| compound | symmetry | case | measured | theory | remark | result |
|---|---|---|---|---|---|---|
| C14 Laves phase NbFe2 | P63/mmc | - | - | PBEsol | doubtful | magnetic moment 0.14 μB/atom |
| Co2Si-type dinickel germanide | - | -1.5% isotropic strain within the (010) plane | - | PBE | - | longest distance from Ni to its first shell of neighbours 2.780 Å; strain normal to the (010) plane 1.581 % |
| BiSbSe2Te | - | freestanding sheet, in-plane εxx = εyy = +1.5% | - | HSE06@PBE | - | ionization potential 5.91 eV |
| tungsten trioxide (WO3) | P4/nmm | uniaxial strain ∥ [110]: +2% | unstrained WO3 (P21/c): smallest direct gap 3.5 eV (direct optical gap, photoelectrochemical) | GW (G0W0 from PBE) | - | theoretical smallest direct gap 1.062 eV |
| Cu3Au-type Ir3Zr | - | - | - | MACE-MPA-0 (machine-learned potential) | - | bulk modulus 273 GPa |
| RhCuO2 | R-3m | at p = 6 GPa | - | PBEsol | doubtful | mean Fermi velocity 3.417 10⁵ m/s |
| Pd6GeSi2 | P-62m | +1% isotropic strain within the (0001) plane | - | r2SCAN | - | density of states within about 0.2 eV of the Fermi level 0.199 states/eV per atom; mean in-plane stress, positive in tension 0.740 GPa |
| VBiMgO5 | P21/c | +1.6% isotropic strain within the (001) plane | - | PBEsol | - | volume 14.1 Å³/atom |
| Au2Na3Ag3Se4 | Cm | - | - | PBE | - | density 5.652 g/cm³; mean distance to the nearest neighbour 2.627 Å; lattice constant a 16.04 Å; lattice constant b 4.680 Å; lattice constant c 8.688 Å; β of the conventional cell 96.82 ° |
| AlCu7Ag8 | P3m1 | uniaxial strain ∥ [11-20]: +1.5% | - | EAM (force field) | - | energy relative to the unstrained cell 0.887 meV/atom; uniaxial stress, positive in tension 1.207 GPa |
| PdTi2TaSi4 | Pmmm | at p = 20 GPa | - | TPSS | - | density of states within about 0.2 eV of the Fermi level 0.590 states/eV per atom |
| CaCu3Ru4O12 | Im-3 | - | - | LAK | doubtful: the cell isn't fully relaxed | magnetic moment 0.41 μB/atom |